DFT results

formula & space group & theory & absorption cross section per unit volume of a small sphere in water from 400 to 700 nm [μm²/μm³] & absorption cross section per unit volume of a small sphere in water from 700 to 1350 nm [μm²/μm³] \\
\hline
AuIn8Bi2 & C2/m & r²SCAN & 9.7 & 2.3 \\
NbNiIr2 & P4/mmm & r²SCAN & 6.5 & 2.3 \\